DFT results

## BaRh2B2 (barium rhodium boride) (space group I4/mmm, No. 139)
PBEsol+DMFT results
largest paramagnetic-state d-shell local moment at long times: 0.000 μ_B
maximum instantaneous local moment of a d shell: 1.217 μ_B
m*/m_band: 1.030

## HfVN2 (hafnium vanadium nitride) (space group I4_1/amd, No. 141)
PBEsol+DMFT results
remark: not the ground state
largest paramagnetic-state d-shell local moment at long times: 2.429 μ_B
maximum instantaneous local moment of a d shell: 2.693 μ_B

## Ti2CO (space group I41/amd)
PBEsol+DMFT results
largest paramagnetic-state d-shell local moment at long times: 0.079 μ_B
maximum instantaneous local moment of a d shell: 1.503 μ_B
m*/m_band: 1.185

## α-Ti (space group P6_3/mmc, No. 194), +0.5% biaxial strain in the (10-10) plane
PBEsol+DMFT results
largest paramagnetic-state d-shell local moment at long times: 0.148 μ_B
maximum instantaneous local moment of a d shell: 1.677 μ_B
m*/m_band: 1.205